{"formula": "F₈NiPd", "sg": "C2, No. 5", "xc": "HSE06", "calculated least direct gap [eV]": 2.67}
{"formula": "Be₃S₂Se", "sg": "Cc, No. 9", "case": "H interstitial defect", "xc": "the study of a defect (r2SCAN, against HSE06's band edges)", "defect's formation energy in mid-gap, under the growth that favours it [eV]": 2.65}
{"formula": "Al₂BaC₂", "sg": "I4/mmm, No. 139", "xc": "HSE06", "calculated band gap [eV]": 0.88}
{"formula": "Pb15NiS32", "sg": "C2", "xc": "HSE06", "volume [Å³/atom]": 23.8}
{"formula": "As₂FeO₄", "sg": "P4₂/mbc, No. 135", "case": "(110) facet", "xc": "r2SCAN+U+rVV10", "ionization energy [eV]": 5.82}
{"formula": "AgBeGaTe₃", "sg": "Cm, No. 8", "xc": "r2SCAN+rVV10", "formation energy [eV/atom]": -0.33}
{"formula": "H₃LiO₆Sn₂", "sg": "Cm, No. 8", "case": "scheme: MBD-FI, parts: layers", "xc": "HSE06+MBD-FI (on r2SCAN+rVV10's structures)", "remark": "unreliable with an alkali metal", "exfoliation energy in HSE06+MBD-FI [meV/Å²]": 88.7}
{"formula": "CaLa₂O₆Sn", "sg": "P2₁/c, No. 14", "case": "(100) facet", "xc": "r2SCAN+rVV10", "surface energy [J/m2]": 1.40}